Compound	Symmetry	System	Functional	Remark	Result
ErSeI	Pmmn	+1% biaxial strain in the (001) plane	rVV10+SOC	not the ground state	net magnetization 0.90 Bohr magnetons per atom
Ba2 Mn1 O6 U1	Fm-3m	-	r²SCAN	doubtful: the cell is unstable against strain in DFT	shear modulus (VRH average) 55.50 GPa; VRH Young's modulus 143.7 GPa; elastic modulus C11 182.9 GPa; elastic modulus C12 83.47 GPa; elastic modulus C44 59.73 GPa; ν (Hill average) 0.295
HfZr4Ag	P4/mmm	-	r²SCAN	-	volume 22.0 A^3/atom
Ac1 Bi2 Hg1 Li2	P-3m1	-	SevenNet-0 (machine-learned potential)	-	elastic modulus C11 47.81 GPa; elastic modulus C12 28.50 GPa; elastic modulus C13 26.93 GPa; elastic modulus C33 39.35 GPa; elastic modulus C44 6.11 GPa
Co1 Ga1 Ge1	P4/nmm	(001) plane strained biaxially by -2.4%	MACE-MPA-0 (machine-learned potential)	-	volume 13.9 A^3/atom
Hf1 Re3 S4 Te4	R3m	-	MACE-MPA-0 (machine-learned potential)	-	elastic modulus C44 17.37 GPa; ν (Hill average) 0.318; longitudinal acoustic velocity (polycrystalline average) 3.361 km/s; polycrystalline transverse sound velocity 1.736 km/s; elastic-constant Debye temperature TD 203.3 K
Co1 Hf1 In5	P4/mmm	-	PBEsol	-	density of states within about 0.2 eV of the Fermi energy 0.470 states/eV per atom; shear modulus (VRH average) 38.39 GPa; VRH Young's modulus 101.2 GPa; elastic modulus C11 151.3 GPa; elastic modulus C12 52.42 GPa; elastic modulus C13 69.45 GPa
Cu1 Fe3	P6₃/mmc	-	r²SCAN+rVV10	-	calculated VBM–CBM gap 0.00 eV
Cu1 La3 Pb1 S7	P6₃	-	HSE06	-	calculated Eg (direct) 1.847 eV
Ba1 Ni1 O6 Sb1 Sr1	F-43m	-	SCAN	-	density of states within about 0.2 eV of the Fermi energy 0.160 states/eV per atom
Ni2 Si2 Zr1	I4/mmm	(001) plane strained biaxially by +1%	PBEsol	-	density of states within about 0.2 eV of the Fermi energy 0.560 states/eV per atom; elastic strain energy 1.840 meV/atom; ⟨σ∥⟩ (tension positive) 2.316 GPa
Co1 Ir2 Y2	Immm	under 15 GPa pressure	AM05	-	density of states within about 0.2 eV of the Fermi energy 0.989 states/eV per atom; spin polarization P close to the Fermi level -44.21 %; largest local magnetic moment (spin contribution) 0.814 μ_B